Simulation summary

In2Rb2SeS3 (Pm, no. 6) was studied in PBEsol, where its volume equals 25.7 Å³ per atom.

SnPt2STe4Se (Cm) was studied in r2SCAN+D3(BJ), where its volume equals 25.7 Å³ per atom.